When SnHfO4 (space group No. 65) (at 5 GPa) is calculated with sX-LDA, the calculated minimum direct band gap is 4.474 eV.

We ran WC on MnWV4 (space group F-43m) and found that its DOS within ~0.2 eV of EF is 0.868 states/eV per atom, its spin polarisation of the electronic states near the Fermi level is 62.77 % and its maximum site-projected spin moment is 2.808 Bohr magnetons.

When ZnRh3Ca2 (space group No. 166) is calculated with r2SCAN+D3(BJ), the formation energy is -0.51 eV/atom.

We ran vdW-DF3-opt2 on SnAgCuY2 (space group No. 38) (at 6 GPa) and found that its DOS within ~0.2 eV of EF is 0.693 states/eV per atom.